First-principles data

Crystal & Space group & Functional & Mixing energy relative to Sr and Ca in the P63/mmc structure [meV per atom] \\
\hline
hexagonal Sr3Ca & P63/mmc, No. 194 & DFT (LDA) & 6.157 \\